DFT results

| Compound | Space group | Case | Method | Remark | b(⁹¹Zr) (axial hf coupling, A∥ = a + 2b) [MHz] |
|---|---|---|---|---|---|
| monoclinic ZrO2 | P21/c | N on O's site next to Ti on Zr's site, charge +2, spin 1/2, on the O site with 3 Zr at a mean 2.09 Å, about C1 symmetry, nucleus: Zr with 7 O at 2.07 to 2.28 Å, 3.12 Å from the atom with the most spin | DD-PBE0 on HSE06 geometries | hardly checked against measurements for such a metal; the isotropic part lacks core polarization | -2.04 |